Calculated properties

formula	case	method	remark	passivation reaction energy (negative if exothermic) exchanging atoms with trigonal Se and N2 molecules (Fermi level at mid-gap of Al0.25Ga0.75N) [eV]
Se-substituted two-Si-backed N dangling bond in the interface region of Si$_3$N$_4$ on polar Al$_{0.25}$Ga$_{0.75}$N surfaces	Si$_3$N$_4$/Al$_{0.25}$Ga$_{0.75}$N interface #2 (N-polar, (000$\bar{1}$)), 1.8 Å on the amorphous Si$_3$N$_4$ side	r²SCAN	one site in one model; not checked against measurements	-0.93